With PBEsol, we obtain for SnSi4C5 (R3m) (-0.8% uniaxial strain along [1-100]) an atomic volume of 11.3 Å^3/atom.
Calculations on RuNiGa₂ (P4/mmm, no. 123) (+1.5% [100]/[001] shear strain) with PBEsol yield a density of states at the Fermi level of 0.340 states/eV per atom and a ⟨v_F⟩ of 5.521 10⁵ m/s.
Calculations on SrAl₂HfO₆ (R32, no. 155) with PBE yield a CBM effective mass of 0.78 m0.
With GW (G₀W₀@PBE), we obtain for ordered Zr₀.₂₅Ti₀.₇₅O₂ (P4̄m2, no. 115) (under uniaxial strain of +1.5% in the [110] direction) a computed energy band gap of 3.60 eV.
With GLLB-SC, we obtain for GaAlO₃ (Cm, no. 8) (+4.5% uniaxial deformation along [100], cell otherwise fixed) a CBM effective mass of 0.36 m0.
With revPBE, we obtain for FeB-type TiSi (Pnma) (+1.5% biaxial strain in the (001) plane) a density of electronic states g(E) within roughly 0.2 eV on either side of the Fermi level of 0.313 states/eV per atom.
Calculations on Ag₅InSn₂ (Pmm2, no. 25) (under an applied pressure of 4 GPa) with PBE yield a computed energy band gap of 0.00 eV.
With r2SCAN, we obtain for a two-dimensional structure of TiSTe (in-plane ε_xx = ε_yy = +3%) (remark: doubtful) an electron affinity χ of 4.96 eV.